First-principles data

tetragonal InAg₅Ca [I-4m2]
functional: r2SCAN
remark: metallic, and in good metals electrons carry most of the heat
electronic thermal conductivity by Wiedemann Franz at 300 K: 45 W/(m K)
bulk over shear modulus: 3.76
longitudinal sound speed: 3.58 km/s
transverse sound speed: 1.59 km/s
mean sound speed: 1.79 km/s
Debye temperature: 196 K
minimum lattice thermal conductivity: 0.51 W/(m K)